Relaxed structures from a DFT study of C on O's site next to La on Zr's site in HfZrO4 (Pc)

They can include metastable forms and reference structures, such as a clean host or a free molecule. Learned potentials proposed many of the starting structures, and made any amorphous part.

A periodic cell (CHf24LaO95Zr23, charge -1), relaxed in DD-r2SCAN (20.5% exact exchange):
144
Lattice="-5.2573 -10.0683 5.0593 -5.2122 5.0342 -10.1186 5.2723 -5.0342 -10.1186" pbc="T T T"
Zr -0.116 -1.173 -17.71
O -1.328 -4.861 -16.443
O -1.354 0.187 -16.443
O -0.679 -2.172 -15.901
O -3.277 -2.869 -15.847
Hf 0.226 -3.843 -15.177
Hf -2.412 -1.169 -15.163
Hf -2.369 -6.197 -15.141
O -3.818 -5.253 -13.898
O -1.242 -4.713 -13.944
O -3.8 -0.197 -13.9
O -1.18 0.204 -13.937
O 0.789 -2.766 -13.465
O -4.548 -7.926 -13.365
O -1.932 -7.24 -13.407
O -4.53 -2.899 -13.348
O -1.916 -2.122 -13.329
Zr 2.644 -3.829 -12.79
Zr -2.744 -8.883 -12.669
Zr -0.12 -1.175 -12.69
Zr -2.745 1.182 -12.652
Zr -5.365 -6.228 -12.636
Zr -2.747 -3.869 -12.636
La 0.076 -6.159 -12.445
O -3.994 -10.254 -11.388
O -1.347 -9.846 -11.386
O -4.04 -5.211 -11.361
O 4.024 -4.813 -11.432
O -3.991 -0.17 -11.383
O -1.355 0.226 -11.39
O -1.519 -4.794 -11.214
C 1.45 -4.542 -11.199
O -3.336 -7.88 -10.852
O -0.675 -2.113 -10.855
O -5.935 -7.204 -10.812
O -3.337 -2.812 -10.828
O -5.93 -2.16 -10.825
O -3.303 2.176 -10.82
O 1.973 -3.171 -10.704
O -0.764 -7.217 -10.478
Hf -2.419 -11.198 -10.136
Hf -5.044 -8.897 -10.13
Hf 0.223 -8.886 -10.071
Hf 2.852 -6.093 -10.122
Hf -5.052 -3.848 -10.12
Hf -2.437 -1.138 -10.146
Hf -5.052 1.188 -10.127
Hf -2.493 -6.229 -10.036
Hf -0.048 -3.764 -9.935
O -3.804 -10.206 -8.884
O -1.176 -9.824 -8.854
O -6.432 -4.84 -8.868
O 4.054 -4.826 -8.872
O -3.806 -0.184 -8.872
O -6.42 0.199 -8.858
O -1.205 0.187 -8.871
O -3.855 -5.206 -8.834
O 1.399 -5.271 -8.742
O -1.259 -4.891 -8.739
O -1.864 -2.215 -8.386
O -1.896 -12.088 -8.3
O -4.543 -7.905 -8.305
O -7.163 -7.18 -8.291
O 3.327 -7.188 -8.299
O -4.525 -2.865 -8.304
O -7.146 -2.157 -8.323
O -4.537 2.169 -8.315
O 0.716 -7.958 -8.224
O 0.71 -2.852 -8.206
O -1.991 -7.166 -8.133
Zr -0.112 -11.21 -7.589
Zr -2.755 -8.915 -7.561
Zr 2.514 -8.877 -7.553
Zr -5.388 -6.214 -7.588
Zr -2.773 -3.864 -7.562
Zr 2.458 -3.881 -7.569
Zr -7.983 -3.847 -7.589
Zr -5.373 -1.17 -7.589
Zr -0.146 -1.141 -7.58
Zr -2.767 1.196 -7.6
Zr -0.136 -6.248 -7.55
O -3.971 -10.345 -6.315
O 1.258 -10.259 -6.299
O -1.369 -9.898 -6.303
O -9.183 -5.242 -6.328
O -3.986 -5.247 -6.314
O 1.232 -5.235 -6.262
O -6.613 -4.853 -6.332
O -1.375 -4.841 -6.267
O -3.996 -0.177 -6.348
O -1.373 0.208 -6.34
O -0.724 -12.262 -5.781
O -5.924 -7.218 -5.755
O -8.569 -2.839 -5.785
O -3.312 -2.843 -5.805
O -5.936 -2.193 -5.781
O -0.688 -2.173 -5.782
O -3.299 2.214 -5.805
O -3.32 -7.951 -5.716
O -0.676 -7.227 -5.712
O 1.93 -2.872 -5.726
Hf 0.225 -13.941 -5.084
Hf -5.057 -8.925 -5.062
Hf -7.657 -6.208 -5.064
Hf -2.425 -6.238 -5.064
Hf -5.044 -3.883 -5.072
Hf -2.411 -1.17 -5.091
Hf -2.415 -11.299 -5.044
Hf 0.197 -8.924 -5.043
Hf 0.179 -3.869 -5.048
O -3.691 -0.067 -3.905
O -1.124 0.174 -3.852
O -3.835 -10.291 -3.81
O -1.231 -9.931 -3.827
O -3.807 -5.336 -3.8
O -9.064 -5.227 -3.817
O -6.433 -4.87 -3.817
O -1.206 -4.856 -3.779
O -4.463 -3.032 -3.345
O -1.92 -2.135 -3.264
O -1.944 -12.24 -3.232
O -4.576 -7.957 -3.214
O -7.158 -7.185 -3.239
O -1.915 -7.219 -3.237
O 0.693 -2.886 -3.238
Zr -2.771 -3.867 -2.563
Zr -2.778 -8.904 -2.548
Zr -5.375 -6.206 -2.53
Zr -0.147 -6.223 -2.522
Zr -0.119 -1.172 -2.533
O -4.01 -10.256 -1.26
O -1.413 -9.871 -1.27
O -3.988 -5.181 -1.252
O -1.393 -4.826 -1.243
O -3.442 -2.665 -0.815
O -3.323 -7.871 -0.727
O -5.939 -7.179 -0.691
O -0.729 -2.169 -0.718
Hf -2.45 -11.236 -0.001
Hf -5.036 -8.869 -0.021
Hf -2.438 -6.188 -0.003
O -3.813 -10.237 1.252
O -3.813 -5.211 1.267
O -4.563 -7.895 1.806

A periodic cell (CHf24LaO95Zr23, charge +1), relaxed in r2SCAN:
144
Lattice="-5.2808 -10.1022 5.078 -5.2348 5.0511 -10.1561 5.2962 -5.0511 -10.1561" pbc="T T T"
Zr -0.065 -1.176 -17.76
O -1.337 -4.863 -16.476
O -1.344 0.193 -16.519
O -0.653 -2.179 -15.923
Hf -2.413 -1.174 -15.267
Hf -2.373 -6.218 -15.184
Hf 0.234 -3.853 -15.172
O -3.834 -0.209 -14.05
O -1.235 -4.743 -13.964
O -1.203 0.218 -14.013
O -3.825 -5.258 -13.945
O -4.562 -7.94 -13.425
O -1.93 -7.255 -13.443
O -4.556 -2.903 -13.411
O -1.927 -2.122 -13.425
O 0.778 -2.867 -13.344
Zr -0.142 -1.158 -12.76
Zr -2.746 -8.912 -12.719
Zr -5.365 -6.234 -12.671
Zr -2.762 -3.855 -12.683
Zr 2.685 -3.816 -12.732
Zr -2.761 1.187 -12.747
La 0.044 -6.193 -12.45
O 4.026 -4.874 -11.465
O -3.997 -0.179 -11.459
O -1.355 0.261 -11.451
O -3.991 -10.283 -11.421
O -1.344 -9.866 -11.419
O -4.058 -5.218 -11.389
O -1.542 -4.778 -11.229
O -0.74 -2.069 -10.956
O -3.357 -7.899 -10.892
O -5.962 -7.236 -10.859
O -3.361 -2.799 -10.875
O -5.963 -2.167 -10.877
O -3.296 2.167 -10.873
C 1.456 -4.594 -10.699
O 1.927 -3.175 -10.693
O -0.777 -7.247 -10.508
Hf -2.415 -11.233 -10.19
Hf -5.063 -8.92 -10.17
Hf 3.04 -6.268 -10.185
Hf -5.076 -3.844 -10.151
Hf -2.465 -1.1 -10.209
Hf -5.033 1.145 -10.162
Hf 0.223 -8.93 -10.11
Hf -2.524 -6.248 -10.076
Hf -0.259 -3.62 -9.865
O 1.483 -5.086 -9.266
O -3.829 -10.294 -8.912
O -1.178 -9.893 -8.873
O -3.873 -5.23 -8.852
O -6.453 -4.851 -8.897
O 4.12 -4.862 -8.904
O -3.813 -0.198 -8.877
O -6.438 0.208 -8.878
O -1.218 0.176 -8.893
O -1.279 -4.949 -8.733
O -1.809 -2.307 -8.526
O -1.901 -12.216 -8.354
O -4.582 -7.961 -8.329
O 0.747 -7.938 -8.292
O -7.195 -7.195 -8.322
O 3.349 -7.196 -8.326
O -4.537 -2.863 -8.328
O -7.168 -2.154 -8.349
O -4.551 2.171 -8.348
O -2.04 -7.228 -8.172
O 0.711 -2.872 -8.19
Zr -0.097 -11.261 -7.608
Zr -2.797 -8.981 -7.583
Zr 2.535 -8.923 -7.578
Zr -5.414 -6.239 -7.609
Zr -8.003 -3.856 -7.613
Zr -2.814 -3.877 -7.567
Zr 2.542 -3.847 -7.627
Zr -5.399 -1.169 -7.588
Zr -0.146 -1.123 -7.577
Zr -2.781 1.211 -7.596
Zr -0.234 -6.353 -7.548
O 1.255 -5.261 -6.506
O -3.988 -10.403 -6.323
O 1.26 -10.296 -6.318
O -1.368 -9.93 -6.32
O -9.232 -5.257 -6.347
O -4.016 -5.258 -6.321
O -6.649 -4.871 -6.346
O -1.401 -4.871 -6.274
O -4.025 -0.173 -6.296
O -1.391 0.199 -6.338
O -0.778 -12.344 -5.835
O 1.932 -7.921 -5.769
O -5.938 -7.232 -5.753
O 1.961 -2.897 -5.773
O -8.614 -2.833 -5.802
O -3.331 -2.831 -5.822
O -5.973 -2.204 -5.794
O -0.709 -2.182 -5.793
O -3.329 2.23 -5.788
O -3.34 -7.986 -5.735
O -0.702 -7.261 -5.745
Hf 0.244 -13.982 -5.1
Hf 0.211 -8.958 -5.057
Hf -5.088 -8.95 -5.074
Hf -2.469 -6.255 -5.068
Hf -7.691 -6.243 -5.084
Hf -5.077 -3.888 -5.077
Hf 0.19 -3.9 -5.137
Hf -2.428 -1.165 -5.06
Hf -2.415 -11.275 -5.047
O -3.852 -10.327 -3.803
O -1.228 -9.954 -3.837
O -3.829 -5.34 -3.805
O -9.085 -5.245 -3.825
O -6.456 -4.882 -3.822
O -1.208 -4.858 -3.805
O -3.672 -0.053 -3.791
O -1.124 0.212 -3.832
O -4.479 -3.009 -3.353
O -1.94 -12.265 -3.255
O -1.934 -7.234 -3.254
O 0.707 -2.898 -3.315
O -4.602 -7.983 -3.223
O -7.199 -7.209 -3.234
O -1.912 -2.131 -3.247
Zr -0.163 -6.238 -2.556
Zr -2.774 -3.883 -2.581
Zr -0.075 -1.178 -2.588
Zr -2.794 -8.921 -2.54
Zr -5.397 -6.225 -2.539
O -1.422 -9.907 -1.268
O -4.001 -5.197 -1.25
O -4.033 -10.289 -1.246
O -1.39 -4.837 -1.242
O -3.449 -2.678 -0.818
O -3.341 -7.889 -0.723
O -5.972 -7.205 -0.695
O -0.645 -2.227 -0.749
Hf -2.454 -11.273 -0.002
Hf -5.059 -8.884 -0.009
Hf -2.44 -6.205 -0.002
O -3.82 -10.269 1.259
O -3.826 -5.218 1.281
O -4.57 -7.913 1.812

A periodic cell (CHf24LaO95Zr23, net moment 1 μB), relaxed in r2SCAN:
144
Lattice="-5.2808 -10.1022 5.078 -5.2348 5.0511 -10.1561 5.2962 -5.0511 -10.1561" pbc="T T T"
Zr -0.096 -1.169 -17.776
O -1.401 -4.893 -16.553
O -1.355 0.188 -16.51
O -0.677 -2.145 -15.931
Hf 0.136 -3.896 -15.444
Hf -2.421 -6.239 -15.239
Hf -2.438 -1.151 -15.241
O -3.825 -5.263 -13.978
O -1.187 -4.924 -14.042
O -3.832 -0.219 -13.958
O -1.248 0.25 -14.021
O 1.441 -4.94 -13.877
O -2 -2.269 -13.513
O -4.543 -7.923 -13.448
O -1.9 -7.222 -13.413
C 0.925 -3.667 -13.438
O -4.59 -2.919 -13.406
Zr -2.756 -8.903 -12.7
Zr -5.392 -6.239 -12.673
Zr -2.791 -3.895 -12.707
La 0.042 -1.414 -12.707
Zr -2.708 1.142 -12.685
Zr -0.131 -6.19 -12.648
Zr 2.846 -3.712 -12.4
O -4.015 -10.27 -11.437
O -1.367 -9.888 -11.434
O -4.019 -5.249 -11.406
O -1.374 -4.858 -11.418
O -3.998 -0.202 -11.414
O -1.372 0.19 -11.358
O 1.349 -5.308 -11.346
O 3.995 -4.992 -11.312
O -3.329 -7.883 -10.895
O -5.958 -7.24 -10.859
O -0.685 -7.227 -10.867
O -3.339 -2.861 -10.877
O -5.961 -2.196 -10.859
O 1.881 -2.783 -10.783
O -3.311 2.183 -10.839
O -0.743 -2.263 -10.617
Hf -2.423 -11.255 -10.223
Hf 0.199 -8.927 -10.176
Hf -2.443 -6.221 -10.151
Hf -5.061 -3.88 -10.159
Hf -5.044 1.147 -10.156
Hf -5.073 -8.929 -10.138
Hf 2.842 -6.286 -10.12
Hf 0.227 -3.936 -10.108
Hf -2.423 -1.186 -10.125
O -3.71 -10.177 -8.972
O -1.147 -9.89 -8.903
O -3.812 -5.241 -8.885
O -6.441 -4.862 -8.887
O -1.186 -4.86 -8.873
O 4.086 -4.864 -8.869
O -3.82 -0.199 -8.877
O -6.455 0.174 -8.915
O -1.176 0.204 -8.854
O 1.466 -5.257 -8.843
O -1.982 -12.184 -8.386
O 0.706 -7.928 -8.357
O -7.195 -2.176 -8.353
O -4.553 -7.927 -8.326
O -7.193 -7.199 -8.297
O -1.913 -7.197 -8.341
O 3.353 -7.235 -8.308
O -4.556 -2.898 -8.341
O 0.696 -2.921 -8.256
O -4.571 2.137 -8.308
O -1.966 -2.121 -8.222
Zr -0.121 -11.253 -7.659
Zr -2.74 -8.89 -7.607
Zr 2.467 -8.925 -7.643
Zr -5.394 -6.228 -7.605
Zr -0.131 -6.23 -7.597
Zr -8.026 -3.876 -7.615
Zr -2.767 -3.863 -7.595
Zr 2.51 -3.862 -7.597
Zr -5.407 -1.208 -7.649
Zr -0.137 -1.189 -7.606
Zr -2.758 1.18 -7.618
O 1.234 -10.323 -6.34
O -3.89 -10.198 -6.262
O -1.325 -9.917 -6.337
O -9.255 -5.263 -6.334
O -4.026 -5.206 -6.328
O 1.244 -5.238 -6.316
O -6.65 -4.851 -6.334
O -1.38 -4.845 -6.325
O -4.003 -0.248 -6.33
O -1.39 0.211 -6.296
O -0.86 -12.469 -5.972
O 1.909 -7.917 -5.827
O -3.343 -7.846 -5.793
O -5.956 -7.229 -5.769
O -0.712 -7.232 -5.782
O -8.633 -2.87 -5.789
O 1.933 -2.862 -5.76
O -5.988 -2.197 -5.819
O -3.378 2.218 -5.834
O -3.321 -2.851 -5.748
O -0.71 -2.157 -5.721
Hf 0.22 -14.018 -5.065
Hf -5.073 -8.926 -5.075
Hf 0.198 -8.919 -5.086
Hf -7.692 -6.235 -5.086
Hf -2.45 -6.199 -5.066
Hf 0.199 -3.88 -5.065
Hf -5.076 -3.849 -5.072
Hf -2.399 -1.171 -5.054
Hf -2.429 -11.201 -5.045
O -3.839 -10.299 -3.774
O -1.204 -9.912 -3.812
O -9.092 -5.249 -3.818
O -3.836 -5.204 -3.804
O -6.454 -4.847 -3.813
O -1.204 -4.837 -3.802
O -1.149 0.193 -3.756
O -1.922 -12.268 -3.269
O -4.566 -7.928 -3.26
O -1.954 -7.201 -3.25
O -4.539 -2.785 -3.283
O -7.206 -7.206 -3.247
O 0.711 -2.912 -3.249
O -1.955 -2.123 -3.233
Zr -5.411 -6.23 -2.551
Zr -2.79 -8.907 -2.515
Zr -0.15 -6.237 -2.536
Zr -2.772 -3.861 -2.532
Zr -0.108 -1.226 -2.523
O -1.411 -9.916 -1.254
O -4.041 -5.244 -1.273
O -1.405 -4.884 -1.274
O -4.044 -10.297 -1.24
O -3.357 -7.917 -0.707
O -5.98 -7.232 -0.712
O -3.334 -2.913 -0.684
O -0.721 -2.261 -0.713
Hf -2.457 -11.279 0.022
Hf -5.095 -8.932 0.008
Hf -2.457 -6.227 -0.017
O -3.851 -5.248 1.248
O -3.832 -10.288 1.276
O -4.599 -7.93 1.815

A periodic cell (CHf24LaO95Zr23, charge -1), relaxed in r2SCAN:
144
Lattice="-5.2808 -10.1022 5.078 -5.2348 5.0511 -10.1561 5.2962 -5.0511 -10.1561" pbc="T T T"
Zr -0.114 -1.177 -17.779
O -1.336 -4.877 -16.501
O -1.362 0.189 -16.501
O -0.682 -2.182 -15.958
O -3.291 -2.876 -15.903
Hf -2.377 -6.219 -15.199
Hf 0.229 -3.857 -15.235
Hf -2.42 -1.173 -15.222
O -1.242 -4.726 -13.995
O -3.812 -0.201 -13.952
O -1.181 0.207 -13.989
O -3.829 -5.273 -13.949
O -1.94 -7.261 -13.457
O 0.788 -2.78 -13.512
O -4.57 -7.954 -13.416
O -4.553 -2.912 -13.398
O -1.927 -2.127 -13.379
Zr 2.661 -3.843 -12.839
Zr -2.753 -8.913 -12.718
Zr -5.387 -6.25 -12.685
Zr -2.756 -3.882 -12.687
Zr -0.119 -1.178 -12.741
Zr -2.756 1.185 -12.702
La 0.079 -6.18 -12.489
O 4.04 -4.828 -11.472
O -4.014 -10.289 -11.428
O -1.355 -9.877 -11.425
O -4.058 -5.229 -11.4
O -4.011 -0.171 -11.422
O -1.363 0.228 -11.429
O -1.525 -4.811 -11.254
C 1.455 -4.557 -11.238
O -3.35 -7.904 -10.891
O -3.351 -2.819 -10.865
O -5.956 -2.17 -10.862
O -0.679 -2.123 -10.895
O -3.317 2.186 -10.858
O -5.961 -7.23 -10.85
O 1.981 -3.176 -10.738
O -0.767 -7.245 -10.517
Hf -2.428 -11.237 -10.176
Hf -5.064 -8.927 -10.17
Hf 2.869 -6.113 -10.163
Hf -5.072 -3.861 -10.16
Hf -2.447 -1.141 -10.186
Hf -5.073 1.193 -10.168
Hf 0.227 -8.916 -10.109
Hf -2.503 -6.25 -10.076
Hf -0.049 -3.774 -9.972
O -3.817 -10.242 -8.918
O -1.177 -9.855 -8.887
O -3.866 -5.226 -8.866
O -6.454 -4.854 -8.901
O 4.076 -4.841 -8.905
O -3.819 -0.188 -8.904
O -6.444 0.202 -8.891
O -1.206 0.191 -8.904
O 1.41 -5.293 -8.778
O -1.26 -4.906 -8.771
O -7.182 -2.161 -8.354
O -1.878 -2.218 -8.416
O -1.909 -12.127 -8.332
O 0.716 -7.987 -8.255
O -4.567 -7.934 -8.336
O -7.199 -7.201 -8.322
O 3.339 -7.21 -8.331
O -4.55 -2.878 -8.335
O -4.56 2.175 -8.347
O -2.003 -7.189 -8.165
O 0.708 -2.865 -8.235
Zr -0.112 -11.248 -7.621
Zr -2.766 -8.946 -7.591
Zr 2.528 -8.906 -7.583
Zr -0.135 -6.27 -7.58
Zr -5.41 -6.235 -7.618
Zr -8.017 -3.86 -7.62
Zr -2.785 -3.876 -7.592
Zr 2.469 -3.895 -7.601
Zr -5.396 -1.173 -7.62
Zr -0.147 -1.143 -7.609
Zr -2.779 1.201 -7.631
O -6.645 -4.869 -6.352
O -4.017 -0.178 -6.367
O -1.383 0.209 -6.36
O -3.991 -10.381 -6.335
O 1.261 -10.295 -6.319
O -1.377 -9.931 -6.323
O -9.226 -5.261 -6.349
O -4.007 -5.266 -6.334
O 1.234 -5.253 -6.283
O -1.384 -4.856 -6.287
O -0.727 -12.307 -5.801
O -5.95 -7.245 -5.774
O -3.327 -2.851 -5.823
O -8.607 -2.846 -5.804
O -5.963 -2.203 -5.8
O -0.691 -2.182 -5.8
O -3.314 2.225 -5.825
O -3.335 -7.975 -5.735
O -0.68 -7.255 -5.731
O 1.938 -2.879 -5.745
Hf 0.23 -13.988 -5.105
Hf -2.422 -11.338 -5.064
Hf -5.078 -8.956 -5.084
Hf 0.2 -8.955 -5.064
Hf -2.434 -6.259 -5.085
Hf -7.689 -6.229 -5.085
Hf -5.066 -3.895 -5.093
Hf 0.181 -3.881 -5.07
Hf -2.421 -1.174 -5.112
O -3.704 -0.07 -3.918
O -1.123 0.175 -3.866
O -3.848 -10.329 -3.823
O -1.232 -9.963 -3.841
O -3.818 -5.356 -3.814
O -9.1 -5.247 -3.832
O -6.456 -4.885 -3.831
O -1.207 -4.87 -3.793
O -4.489 -3.044 -3.355
O -7.194 -7.207 -3.251
O 0.692 -2.899 -3.251
O -1.934 -2.139 -3.276
O -1.956 -12.279 -3.243
O -4.599 -7.985 -3.228
O -1.926 -7.242 -3.25
Zr -2.79 -8.935 -2.561
Zr -2.782 -3.88 -2.576
Zr -5.397 -6.227 -2.542
Zr -0.147 -6.244 -2.534
Zr -0.118 -1.177 -2.546
O -4.03 -10.291 -1.26
O -1.422 -9.903 -1.271
O -4.008 -5.199 -1.254
O -1.402 -4.841 -1.244
O -3.456 -2.67 -0.814
O -3.339 -7.894 -0.728
O -5.966 -7.206 -0.692
O -0.732 -2.179 -0.72
Hf -2.46 -11.274 -0.004
Hf -5.057 -8.897 -0.023
Hf -2.448 -6.208 -0.006
O -3.825 -10.274 1.257
O -3.826 -5.23 1.272
O -4.588 -7.924 1.813
